- AuAs (Imma), no spin: r2SCAN+rVV10 volume 20.3 Å³ per atom
- LiSrCuO$_{2}$ (P4$_{1}$22, no. 91): r2SCAN density 4.68 g/cm³, energy above competing phases 110 meV/atom, cohesive energy 4.46 eV/atom